DFT results

Ba2 S2 Se2 Si1 (space group P21/m, no. 11)
functional: BEEF-vdW
me*: 0.57 m_e

Hg1 Mg3 Te6 Zn2 (space group P3m1, no. 156)
functional: DD-r²SCANH
theoretical band-gap energy: 1.89 eV

C4 Hf3 Ta1 (space group I4/mmm, no. 139)
functional: DFT (LDA)
theoretical band-gap energy: 0.00 eV

GaAl4P5 (space group I-4)
functional: DFT-r2SCAN
hole effective mass (harmonic mean over directions): 0.337 m_e

Al1 Cu1 Ru2 (space group Fm-3m, no. 225)
functional: HISS
atomic volume: 12.8 Å³ per atom

Ac1 Te2 Tl1 (space group R-3m, no. 166)
functional: DFT-HSE06
atomic volume: 40.7 Å³ per atom

Au1 La1 S2 (space group C2/m, no. 12)
functional: DFT-r2SCAN
ΔHf: -1.56 eV/atom

Au1 Sb2 (space group Pnnm, no. 58)
functional: DFT-PBEsol
D(E) averaged from about 0.4 eV below to about 0.4 eV above EF: 0.419 states/eV per atom
frequency of the highest optical mode at Γ in the computed cell: 165.9 cm^-1

C2 N1 Nb1 Ti2 (space group P3m1, no. 156)
functional: DFT-r2SCAN
300 K lattice-scattering resistivity in the basal plane: 30.83 μΩ cm
ρph(300 K) along c: 45.56 μΩ cm
total EPC strength λ: 0.764
electron MFP at 300 K: 3.421 nm

Cr1 N3 Sc2 (space group C2/m, no. 12)
functional: DFT (LDA)
net magnetic moment μ: 0.00 μB/atom

TiIr2Al (space group I4/mmm)
functional: PET-OMat-S (machine-learned potential)
lowest optical phonon frequency at Γ (imaginary shown as negative): 113.3 cm^-1

Ag1 In1 Mg2 Se4 (space group I-42m, no. 121)
functional: DFT-PBEsol
bulk modulus: 50 GPa

Ca1 Cd1 Mg2 O4 (space group Cmmm, no. 65), (001) in-plane biaxial strain of -3%
functional: vdW-DF2
strain energy per atom: 18.90 meV per atom
average in-plane stress (tensile positive): -8.228 GPa

Cr1 Ge1 (space group P213, no. 198), (001) in-plane biaxial strain of +1%
functional: rev-vdW-DF2
net magnetic moment μ: 0.50 μB/atom

Ge1 Ni2 Zn2 (space group P-3m1, no. 164)
functional: DFT-HSE06
D(E) averaged from about 0.2 eV below to about 0.2 eV above EF: 0.338 states/eV per atom

SiC (space group P3m1), -1.5% uniaxial strain along [11-20]
functional: DFT-r2SCAN
strain energy per atom: 3.722 meV per atom
uniaxial stress σ (positive in tension): -7.773 GPa

Cs2 I4 Se1 (space group I4/mmm, no. 139), (001) in-plane biaxial strain of -2.4%
functional: DFT-PBEsol
lowest optical phonon frequency at Γ (imaginary shown as negative): 12.50 cm^-1
average high-frequency dielectric constant: 4.350
mean long-wavelength refractive index: 2.086

As1 Ca1 Cl1 Zn1 (space group R-3m, no. 166)
functional: B3LYP
theoretical band-gap energy: 2.10 eV

BaLaPt2Zn2 (space group P-3m1)
functional: DFT-r2SCAN
ΔHf: -0.86 eV/atom

Bi1 Sb3 Se1 Te5 (space group Pm, no. 6)
functional: rVV10
bulk modulus: 34 GPa

Au5 Co1 (space group Cmmm, no. 65)
functional: DFT-PBEsol
remark: not the ground state
net magnetic moment μ: 0.28 μB/atom

In2 Sc1 Zn1 (space group P4/mmm, no. 123)
functional: DFT-r2SCAN
D(E) averaged from about 0.2 eV below to about 0.2 eV above EF: 0.312 states/eV per atom
mean Fermi velocity ⟨vF⟩: 8.230 10⁵ m/s
direction-averaged ωp: 5.402 eV
Drude plasma frequency for light polarized in the basal plane: 5.401 eV
unscreened plasma frequency along c: 5.404 eV
ρ × λ (directional average): 15.30 10⁻¹⁶ Ω m²

CoIrAg (space group I4mm)
functional: DFT (LDA)
remark: doubtful
atomic volume: 13.3 Å³ per atom

Co1 Fe1 Ga1 Hf1 (space group F-43m, no. 216)
functional: DFT-HSE06
lowest optical phonon frequency at Γ (imaginary shown as negative): 196.8 cm^-1